hybrid DFT (HSE06) run on MgZrN2 (space group Pnma, #62), (001) facet, 11.1 Å film finished: calculated band gap = 2.51 eV
hybrid DFT (HSE06) run on Li4La3SbO8 (space group I4mm, #107) finished: formation energy = -2.48 eV per atom
DFT-PBEsol run on CuPtF6 (space group R-3, #148), vanadium incorporated on the platinum sublattice, 1 in 4 finished: substitution energy = -8.09 eV
PBEsol+DMFT run on CoPdP (space group P4/nmm, #129) finished: largest lasting moment of a d shell in the paramagnet = 0.047 μB, largest instantaneous moment of a d shell = 1.353 μB, mass enhancement of the quasiparticles = 1.176
DFT-PBEsol run on SnGe5 (space group P3m1, #156), neutral germanium-site vacancy (site 3 of 10), 48-atom cell (remark: doubtful: the moment doesn't fit the electron count, so bands are partly filled on this k-mesh) finished: net spin moment of the cell = 0.641 μB, largest spin moment on one atom = 0.027 μB
r²SCAN+rVV10 run on Sr2CrTaO6 (space group I4/m, #87) (remark: not the ground state) finished: largest spin moment on one atom = 2.492 μB
DFT-PBEsol run on LaScPd6 (space group P4/mmm) finished: density of states within about 0.4 eV of the Fermi level = 0.541 states/eV per atom
DFT (r2SCAN) run on Ag4Cu3Al (space group R3m, #160), (11-20) facet, 7.0 Å film finished: work function = 4.21 eV
DFT-PBEsol run on Cd3Hg3Se2Te4 (space group P1), neutral H interstitial, 24-atom cell, from the pure elements finished: formation energy = 0.92 eV
MACE-MPA-0 (machine-learned potential) run on ZrTa2WC4 (space group R3m, #160) finished: formation energy = -0.53 eV per atom
DFT (r2SCAN) run on ScRuRh2B (space group P4/mmm, #123) finished: lattice constant a = 4.071 Å, lattice constant c = 4.130 Å
DFT (r2SCAN) run on zircon GdVO4, (100) facet, 3.6 Å film finished: magnetic moment = 1.17 μB per atom
hybrid DFT (HSE06) run on Sn3PtS3Se5 (space group P3m1), Bi substituting for Sn (site 2 of 3), 1 in 9 (remark: doubtful: it includes the strain energy of another functional's geometry) finished: substitution energy = 1.44 eV
DFT (r2SCAN) run on Zr5Te6 (space group P-3m1, #164), bromine incorporated on the tellurium sublattice (site 3 of 3), 1 in 18 finished: density of states within about 0.4 eV of the Fermi level = 0.553 states/eV per atom
DD-PBE0 run on CdHg3Zn2S6 (space group P3m1, #156), neutral sulfur-site vacancy (site 1 of 6), 36-atom cell finished: calculated widest gap near the Fermi level = 1.421 eV, calculated gap between filled and empty levels = 1.421 eV
DFT (r2SCAN) run on YZnPS, neutral antisite phosphorus on the sulfur sublattice in a sheet, 32-atom cell (remark: doubtful: differences from other cells or methods may come from unequal k-meshes, smearings or other settings) finished: largest spin moment on one atom = 0.524 μB
DFT-PBEsol run on LaZr2Ir2 (space group I4/mmm, #139), (100) facet, 6.8 Å film finished: calculated band gap = 0.00 eV
hybrid DFT (HSE06) run on Na2TiNi2S4 (space group C2/m), (010) surface, 7.0 Å film (remark: doubtful) finished: electron affinity = 4.76 eV
r²SCAN+D3(BJ) run on TaW3S8 (space group Imm2, #44), chlorine incorporated on the sulfur sublattice (site 4 of 4), 1 in 16 finished: substitution energy = -0.26 eV
SevenNet-0 (machine-learned potential) run on Ti5NbMo4Co2 (space group I4/mmm, #139) finished: highest zone-centre vibration of the computed cell = 258.5 cm⁻¹, energy of mixing from Ti3Mo2Co and Nb3Mo2Co in the P4/mmm structure = -3.369 meV/atom
HSE12s run on CeAgPb (space group P63mc) finished: density of states within about 0.2 eV of the Fermi level = 0.129 states/eV per atom, spin polarisation near the Fermi level = 37.81 %, largest spin moment on one atom = 1.018 μB
DFT (LDA) run on NaLi2MoO3F3 (space group R3, #146) finished: bulk modulus = 65 GPa
AM05 run on HfPdSi (space group Pnma, #62), neutral antisite palladium on the hafnium sublattice, 24-atom cell, from the pure elements (remark: doubtful: it includes the strain energy of another functional's geometry) finished: formation energy = 2.11 eV
DFT (r2SCAN) run on Co2Ni3Cu (space group P-3m1, #164), (0001) facet, 12.1 Å film finished: mean distance to the nearest neighbour = 2.445 Å, distance between the film's outermost nuclei = 10.29 Å, shortest distance between two atoms = 2.430 Å
WC run on Zr3NbTi2Ge4 (space group Amm2) finished: density of states within about 0.4 eV of the Fermi level = 0.770 states/eV per atom
HISS run on CoPd3Ni4 (space group I4/mmm, #139), (100) facet, 7.4 Å film (remark: doubtful: the cells may be in different spin or electronic states, so their differences needn't come from the stated change) finished: density of states within about 0.2 eV of the Fermi level = 0.244 states/eV per atom, spin polarisation near the Fermi level = -9.77 %, largest spin moment on one atom = 1.950 μB
SCAN run on In2AlGaSe6 (space group P1) (remark: doubtful: it includes the strain energy of another functional's geometry) finished: formation energy = -0.71 eV per atom
DFT-PBEsol run on V4W5 (space group C2/m, #12) finished: bulk modulus = 267 GPa
DFT (LDA) run on hexagonal GaTe, calcium incorporated on the gallium sublattice, 1 in 16 finished: calculated gap between filled and empty levels = 0.000 eV
SevenNet-l3i5 (machine-learned potential) run on CoPt3Ni2 (space group C2/m, #12) finished: shear modulus (Hill average) = 79.84 GPa, Young's modulus (Hill average) = 213.5 GPa, Poisson's ratio (Hill average) = 0.337, longitudinal speed of sound in a polycrystal = 4.541 km/s, transverse speed of sound in a polycrystal = 2.253 km/s, elastic Debye temperature = 316.9 K
BEEF-vdW run on Sr2HfIrO6 (space group C2/m), neutral Sr interstitial, 30-atom cell, from the pure elements (remark: doubtful: it includes the strain energy of another functional's geometry) finished: formation energy = 3.19 eV
DFT (r2SCAN) run on ordered Mg0.125Zn0.875S0.625Se0.375 (space group Cm, #8), neutral sulfur-site vacancy (site 5 of 5), 32-atom cell finished: calculated widest gap near the Fermi level = 1.988 eV, calculated gap between filled and empty levels = 1.988 eV